1. Si(100) (2×1) reconstructed surface with every dimer atom capped by one H, reaction Si-H* + HfCp(OMe)3 → Si-OMe* + HfH(C5H5)(OMe)2 (HfCp(OMe)3 = (cyclopentadienyl)trimethoxohafnium), lateral cell area 1.18 nm², under 10 Pa of gas: transition-state theory on ωB97M-V//r2SCAN+rVV10 (remark: r2SCAN+rVV10 missed its lab check on sticking probabilities; the saddle covers only part of the step) base-10 logarithm of the per-site net rate in s⁻¹ at 150 °C, assuming no competing reactions -5.5, base-10 logarithm of the per-site net rate in s⁻¹ at 250 °C, assuming no competing reactions -5.3, base-10 logarithm of the per-site net rate in s⁻¹ at 350 °C, assuming no competing reactions -5.1, base-10 logarithm of the per-site net rate in s⁻¹ at 450 °C, assuming no competing reactions -4.9
2. pristine Ru(0001), reaction Ru(tmm)(CO)3 → Ru(tmm)(CO)2* + CO* (Ru(tmm)(CO)3 = tricarbonyl(trimethylenemethane)ruthenium) at a full inhibitor layer of trimethoxy(propyl)silane (bound by Si(nPr)(OMe)3 → SiC6H15O3* + ½ H2; 1.9 per nm²), less one molecule per cell,, lateral cell area 1.57 nm², under 10 Pa of gas: transition-state theory on r2SCAN+rVV10 (remark: not checked against measurements; other bonds change too; with estimated vibrations) base-10 logarithm of the per-site net rate in s⁻¹ at 150 °C, assuming no competing reactions 4.2, base-10 logarithm of the per-site net rate in s⁻¹ at 250 °C, assuming no competing reactions 4.2, base-10 logarithm of the per-site net rate in s⁻¹ at 350 °C, assuming no competing reactions 4.1
3. a-HfO2 (6.7 OH/nm²), reaction O-H* + Ru(dmpd)2 → O-Ru(dmpd)* + Hdmpd (Ru(dmpd)2 = bis(2,4-dimethylpentadienyl)ruthenium), lateral cell area 1.19 nm², under 10 Pa of gas: transition-state theory on rev-vdW-DF2//r2SCAN+rVV10 (remark: this method missed its lab check on sticking probabilities; an approximate top, which may be no true saddle; one patch of a glass that a learned potential made; the saddle may be that of another motion) base-10 logarithm of the per-site net rate in s⁻¹ at 150 °C, assuming no competing reactions -5.2, base-10 logarithm of the per-site net rate in s⁻¹ at 250 °C, assuming no competing reactions -4.4, base-10 logarithm of the per-site net rate in s⁻¹ at 350 °C, assuming no competing reactions -4.0, base-10 logarithm of the per-site net rate in s⁻¹ at 450 °C, assuming no competing reactions -3.6
4. pristine W(110), reaction Hf(OiPr)4 → Hf(OiPr)3* + OiPr* (Hf(OiPr)4 = tetraisopropoxohafnium) at a full inhibitor layer of acetic acid (bound by AcOH → C2H3O2* + ½ H2; 7.4 per nm²), lateral cell area 1.48 nm², under 10 Pa of gas: transition-state theory on r2SCAN+rVV10 (remark: not checked against measurements; from a constrained structure, not a true saddle; the final products' energy is unknown; with estimated vibrations) base-10 logarithm of the per-site net rate in s⁻¹ at 150 °C, assuming no competing reactions -101.5, base-10 logarithm of the per-site net rate in s⁻¹ at 250 °C, assuming no competing reactions -83.2, base-10 logarithm of the per-site net rate in s⁻¹ at 350 °C, assuming no competing reactions -70.8
5. a-Al2O3 (7.2 OH/nm²), reaction O-H* + Ru(tmm)(CO)3 → O-Ru(CO)3(tmm·H)* (Ru(tmm)(CO)3 = tricarbonyl(trimethylenemethane)ruthenium) at a full inhibitor layer of aniline (bound by aniline + OH* → C6H6N* + H2O; 4.5 per nm²), lateral cell area 1.11 nm², under 10 Pa of gas: transition-state theory on rev-vdW-DF2//r2SCAN+rVV10 (remark: not checked against measurements; from a constrained structure, not a true saddle; one patch of a glass that a learned potential made; the final products' energy is unknown; the slab has a lower form; with estimated vibrations) base-10 logarithm of the per-site net rate in s⁻¹ at 150 °C, assuming no competing reactions -99.6, base-10 logarithm of the per-site net rate in s⁻¹ at 250 °C, assuming no competing reactions -80.9, base-10 logarithm of the per-site net rate in s⁻¹ at 350 °C, assuming no competing reactions -68.2
6. a-SiO2 (F coverage: 4.1 nm⁻²), reaction F* + HfCl4 → Cl* + HfFCl3, lateral cell area 1.45 nm², under 10 Pa of gas: transition-state theory on HSE06-D3(BJ)//r2SCAN+rVV10 (remark: r2SCAN+rVV10 missed its lab check on sticking probabilities; an unconfirmed saddle; one patch of a glass that a learned potential made; the slab has a lower form; with estimated vibrations) base-10 logarithm of the per-site net rate in s⁻¹ at 150 °C, assuming no competing reactions -4.9, base-10 logarithm of the per-site net rate in s⁻¹ at 250 °C, assuming no competing reactions -4.0, base-10 logarithm of the per-site net rate in s⁻¹ at 350 °C, assuming no competing reactions -3.4, base-10 logarithm of the per-site net rate in s⁻¹ at 450 °C, assuming no competing reactions -2.9
7. amorphous Si3N4 with surface densities of 4.3 NH2 and 4.3 NH per nm², reaction [C5H7O2]* + Hf(OiPr)4 → OiPr* + [C5H7O2]Hf(OiPr)3 (Hf(OiPr)4 = tetraisopropoxohafnium) at a full inhibitor layer of acetylacetone (enol) (bound by Hacac + NH2* → C5H7O2* + NH3; 3.4 per nm²), less one molecule per cell,, lateral cell area 1.16 nm², under 10 Pa of gas: transition-state theory on HSE06-D3(BJ)//r2SCAN+rVV10 (remark: not checked against measurements; crowded by its periodic images; its edge-sharing tetrahedra may be unusually reactive; one patch of a glass that a learned potential made; the slab has a lower form; with estimated vibrations) base-10 logarithm of the per-site net rate in s⁻¹ at 150 °C, assuming no competing reactions -30.2, base-10 logarithm of the per-site net rate in s⁻¹ at 250 °C, assuming no competing reactions -25.7, base-10 logarithm of the per-site net rate in s⁻¹ at 350 °C, assuming no competing reactions -22.5
8. Cu(100), with half a layer of Cl in fourfold hollows (c(2×2)), reaction SiMe3(NMe2) → C5H14NSi* + H* (by C-H scission, with the H going to the surface's Cl; SiMe3(NMe2) = (dimethylamino)trimethylsilane), lateral cell area 1.01 nm², under 10 Pa of gas: transition-state theory on optB88-vdW//r2SCAN+rVV10 (remark: r2SCAN+rVV10 missed its lab check on sticking probabilities; a by-product's leaving isn't counted; the product can fall back, so it assumes a further step that takes 1 s; with estimated vibrations) base-10 logarithm of the per-site net rate in s⁻¹ at 150 °C, assuming no competing reactions -17.7, base-10 logarithm of the per-site net rate in s⁻¹ at 250 °C, assuming no competing reactions -17.0, base-10 logarithm of the per-site net rate in s⁻¹ at 350 °C, assuming no competing reactions -16.4, base-10 logarithm of the per-site net rate in s⁻¹ at 450 °C, assuming no competing reactions -16.0
9. pristine Mo(110), reaction MoO2(acac)2 → C10H13MoO6* + H* (by C-H scission; MoO2(acac)2 = bis(acetylacetonato)dioxomolybdenum) at a full inhibitor layer of aniline (bound by aniline → C6H6N* + ½ H2; 2.6 per nm²), less one molecule per cell,, lateral cell area 1.54 nm², under 10 Pa of gas: transition-state theory on r2SCAN+rVV10 (remark: not checked against measurements; assumes that the H is carried off; with estimated vibrations) base-10 logarithm of the per-site net rate in s⁻¹ at 150 °C, assuming no competing reactions 1.0, base-10 logarithm of the per-site net rate in s⁻¹ at 250 °C, assuming no competing reactions 3.3, base-10 logarithm of the per-site net rate in s⁻¹ at 350 °C, assuming no competing reactions 4.0
10. TiN(100) (clean surface), reaction SiMe(NMe2)3 → SiMe(NMe2)2* + NMe2* (SiMe(NMe2)3 = tris(dimethylamino)(methyl)silane), lateral cell area 1.16 nm², under 10 Pa of gas: transition-state theory on rev-vdW-DF2//r2SCAN+rVV10 (remark: this method missed its lab check on sticking probabilities; the product can fall back, so it assumes a further step that takes 1 s) base-10 logarithm of the per-site net rate in s⁻¹ at 150 °C, assuming no competing reactions -8.5, base-10 logarithm of the per-site net rate in s⁻¹ at 250 °C, assuming no competing reactions -10.4, base-10 logarithm of the per-site net rate in s⁻¹ at 350 °C, assuming no competing reactions -11.7, base-10 logarithm of the per-site net rate in s⁻¹ at 450 °C, assuming no competing reactions -12.6
11. OH-covered wurtzite CoO(0001) (5.7 bridging OH/nm²) as a model for the native oxide on Co, reaction OH* + AcOH → OAc* + H2O (AcOH = acetic acid), lateral cell area 1.40 nm², under 10 Pa of gas: transition-state theory on optB88-vdW//r2SCAN+rVV10 (remark: r2SCAN+rVV10 missed its lab check on sticking probabilities; an upper limit; no saddle was found; this method nearly closes the oxide's gap; with estimated vibrations) base-10 logarithm of the per-site net rate in s⁻¹ at 150 °C, assuming no competing reactions 4.5, base-10 logarithm of the per-site net rate in s⁻¹ at 250 °C, assuming no competing reactions 4.5, base-10 logarithm of the per-site net rate in s⁻¹ at 350 °C, assuming no competing reactions 4.4, base-10 logarithm of the per-site net rate in s⁻¹ at 450 °C, assuming no competing reactions 4.4